Simulation summary

r²SCAN run on a-GaZnO (Ga:Zn = 1:5), O atom (bonded to 1 Ga and 3 Zn; 2.67 Å from the defect) at an O vacancy holding two H (charge +2; as one H on metal and a hydroxyl; the missing O was bonded to 4 Zn; nearest metals Zn at 2.1 Å, Zn at 2.2 Å, Zn at 2.3 Å, Zn at 2.8 Å and Zn at 3.7 Å) (remark: such values missed their lab check; a learned potential made the glass) finished: oxygen-17 quadrupolar coupling C_Q = 2.41 MHz, electric-field-gradient (EFG) asymmetry η = 0.46